the aqueous cleavage of the Si-O bond of Si(OH)F2-OH by HF2⁻ with NH4⁺, 3 further explicit waters, etchant at 1 mol/L, its parts already together, associative path / ωB97M-V/SMD//B3LYP-D4 (remark: this method missed its lab check) / Gibbs free energy barrier at 25 °C (largest rise from the reactants or any preceding minimum) 33.3 kJ mol⁻¹ / decadic logarithm of the Eyring–Polanyi rate per bond in s⁻¹ at 25 °C with the pre-formed etchant complex at 1 mol dm⁻³ 7.0
aqueous acid hydrolysis of the Si-H bond of SiH₂(SiH₃)-H, a cluster model of silicon, with H₃O⁺, 3 further explicit waters, etchant at 1 mol/L, direct path with no adduct / r2SCAN-D4/SMD//B3LYP-D4 (remark: this method missed its lab check; probably too high, as the hydronium must stay beside the bond) / Gibbs free energy barrier at 25 °C (largest rise from the reactants or any preceding minimum) 119.5 kJ mol⁻¹ / log10 of the per-bond transition state theory rate in s⁻¹ at 25 °C in 1 M etchant -8.1